Simulation summary

compound & functional & calculated band gap [eV] \\
\hline
wolframite-type scandium tantalate & MS-PBEl & 4.34 \\